DFT results

1. AlN (P63mc), cleavage through a sheet of Be on Al sites in the (10-10) plane, wurtzite structure, 1.62 Be per nm² or 1 per 4 primitive cells of the plane, neutral cell, cut between atomic planes 1.79 Å apart, with Al and N outermost on both sides: r2SCAN meta-GGA (remark: on a k-mesh that may miss the band edges) calculated band-gap energy at an unrelaxed cleavage opening of 0.25 Å 1.16 eV, calculated band-gap energy at an unrelaxed cleavage opening of 0.45 Å 1.27 eV, calculated band-gap energy at an unrelaxed cleavage opening of 0.65 Å 1.33 eV, calculated band-gap energy at an unrelaxed cleavage opening of 0.9 Å 1.28 eV, calculated band-gap energy at an unrelaxed cleavage opening of 1.4 Å 1.11 eV, calculated band-gap energy at an unrelaxed cleavage opening of 2.2 Å 1.04 eV